Pd₂CaGe (Cmcm) was studied in r²SCAN, where its absolute value of the nuclear quadrupole coupling constant of palladium equals 65.5 MHz, its highest-frequency Pd NQR line equals 19.6 MHz, its electric field gradient V_zz at Ge equals -2.11 ×10²¹ V/m², its Ge quadrupolar asymmetry parameter η_Q equals 0.92, its absolute value of the nuclear quadrupole coupling constant of germanium equals 10.0 MHz and its highest-frequency Ge NQR line equals 1.55 MHz.
Bi₂RuNiZr₂ (I-42d) was studied in r²SCAN, where its absolute value of the nuclear quadrupole coupling constant of nickel equals 1.04 MHz, its highest-frequency Ni NQR line equals 0.521 MHz, its electric field gradient V_zz at Ru equals 0.60 ×10²¹ V/m², its Ru quadrupolar asymmetry parameter η_Q equals 0.00, its absolute value of the nuclear quadrupole coupling constant of ruthenium equals 6.66 MHz and its highest-frequency Ru NQR line equals 2.00 MHz.